First-principles data

An O atom (bonded to 1 In, 1 Ga and 2 Zn; 3.45 Å from the defect) at an O vacancy holding one H (charge -1; as H on metal; the missing O was bonded to 2 In and 1 Ga; nearest metals In at 1.4 Å, In at 2.1 Å, Ga at 2.7 Å, Ga at 3.2 Å and Zn at 3.2 Å) in amorphous InGaZnO4 of low density (5.53 g/cm³) was studied in DFT-r2SCAN (remark: not checked against measurements; a learned potential made the glass; it may ionize in a larger cell; metals trap two of the electrons, and in HSE06 such forms are almost never as stable as charge +1; without the cell's charged background, about 0.2 eV higher per unit of positive charge; with the core hole its sign may differ), where its ΔEB(O 1s, initial state) with respect to the pristine-film O average equals -0.27 eV and its ΔEB(O 1s, initial state) with respect to the same site in the defect-free cell equals -0.21 eV.